* FePdSe4 [P-1, no. 2]: r2SCAN formation energy from the elements -0.23 eV atom⁻¹
* CdMg2S2Se [R3m, no. 160]: r²SCAN-L formation energy from the elements -1.27 eV atom⁻¹
* ordered Mg0.75Zn0.25Sn0.5Si0.5O3 [P1, no. 1]: SevenNet-l3i5+D3(BJ) (machine-learned potential) formation energy from the elements -2.29 eV atom⁻¹
* AgInSe2 [Ama2]: LDA (remark: doubtful: it includes the strain energy of another functional's geometry) formation energy from the elements -0.28 eV atom⁻¹; vs observed: AgInSe2 (I-42d): formation enthalpy -241.8 kJ/mol
* PbBi2O6 [P-31m, no. 162]: PBEsol formation energy from the elements -0.98 eV atom⁻¹
* TaSn3S2Se6 [P3m1, no. 156]: r²SCAN+D3(BJ) formation energy from the elements -0.57 eV atom⁻¹
* Ca2SiSe4 [P21/m, no. 11]: r2SCAN formation energy from the elements -1.49 eV atom⁻¹
* Mg8Ag6AlSn [I4/mmm, no. 139]: PBEsol formation energy from the elements -0.19 eV atom⁻¹
* MgPbHg6Se8 [Pm, no. 6]: PET-OMat-S (machine-learned potential) formation energy from the elements -0.33 eV atom⁻¹
* Sc4Te3S4 [C2/m, no. 12]: r2SCAN formation energy from the elements -1.73 eV atom⁻¹
* Hf3RhCo2Al3 [P-62m]: r²SCAN+rVV10 formation energy from the elements -0.63 eV atom⁻¹
* Ru2Te3 [R-3, no. 148]: SevenNet-0 (machine-learned potential) formation energy from the elements -0.23 eV atom⁻¹
* TiTaIrNi5 [Pmm2]: SCAN (remark: doubtful: it includes the strain energy of another functional's geometry) formation energy from the elements -0.48 eV atom⁻¹
* HgMg2S2Se [R3m, no. 160]: PBEsol formation energy from the elements -0.97 eV atom⁻¹
* BaSnO2Br2 [P4mm, no. 99]: PBEsol (remark: doubtful: it includes the strain energy of another functional's geometry) formation energy from the elements -1.54 eV atom⁻¹
* C2H8Cl2N4Te2Zn [P-1, no. 2]: rVV10 formation energy from the elements -0.31 eV atom⁻¹
* V4Zr [I4/m]: PET-OMat-S (machine-learned potential) formation energy from the elements 0.12 eV atom⁻¹
* Ba3Ta2O3S4 [P63, no. 173]: SevenNet-0 (machine-learned potential) formation energy from the elements -2.18 eV atom⁻¹
* Cu3In [Pmmn, no. 59]: BEEF-vdW formation energy from the elements 0.01 eV atom⁻¹
* KBiSeTe [R3m, no. 160]: r2SCAN formation energy from the elements -0.82 eV atom⁻¹
* ordered Mg0.5Zn0.5PbTe2 [R3m, no. 160]: OFR2 (remark: doubtful: it includes the strain energy of another functional's geometry) formation energy from the elements -0.43 eV atom⁻¹
* InSn2 [I4/mmm, no. 139]: HSE06 (remark: doubtful: it relaxed to a cell whose proportions differ from the given one's by over 8%) formation energy from the elements 0.10 eV atom⁻¹
* PbSnZnS3 [I4mm]: MS-PBEl formation energy from the elements -0.35 eV atom⁻¹
* BaCaMo2O8 [I-4]: HSE06 (remark: doubtful: it includes the strain energy of another functional's geometry) formation energy from the elements -2.57 eV atom⁻¹